r2SCAN ΔSCF on r2SCAN+rVV10 geometries run on hydroxylated (001) face of anatase-phase TiO2 bearing 4.7 terminal OH groups per square nanometer, surface Ti atom (bonded to 5 O, and to F of the adsorbate; 1.7 Å below the adsorbate-free surface's top heavy atom; Ti-O 1.75 to 2.14 Å, Ti-adsorbate F 2.03 Å) beside intact adsorbed MoF6, coverage 0.78 × 10¹⁴ cm⁻² (remark: its lab check passed, but had no case like this; the real surface's full reconstruction is left out; at best metastable, as a reacted form is lower; less sure for a transition metal in a compound) finished: core-level Ti 2p3/2 binding-energy shift (relative to the substrate's own line) = 0.04 eV, initial-state part of the Ti 2p3/2 shift (relative to the substrate's own line) = -0.16 eV, final-state (screening) part of the Ti 2p3/2 shift (relative to the substrate's own line) = 0.20 eV
PBEsol ΔSCF on r2SCAN+rVV10 geometries run on clean (100) surface of TiN, surface Ti atom (bonded to 5 N, and to C of the adsorbate; 0.2 Å above the adsorbate-free surface's top heavy atom) beside the adsorbed product of the step AlMe2Cl → AlMeCl* + Me*, coverage 0.86 × 10¹⁴ cm⁻² (remark: its lab check passed, but had no case like this; the program warned about the relaxation's electronic state; the product may have lower forms) finished: core-level Ti 2p3/2 binding-energy shift (relative to the substrate's own line) = 0.29 eV
RPBE ΔSCF on r2SCAN+rVV10 geometries run on bare (001) surface of C54-TiSi2, surface Ti atom (bonded to 8 Si, and to O of the adsorbate; 0.1 Å above the adsorbate-free surface's top heavy atom; one of 2 alike) beside intact adsorbed Ti(OiPr)4, coverage 0.64 × 10¹⁴ cm⁻² (remark: its lab check passed, but had no case like this; the thin slab distorts; the surface is metastable, as it has a lower form) finished: core-level Ti 2p3/2 binding-energy shift (relative to the substrate's own line) = 0.83 eV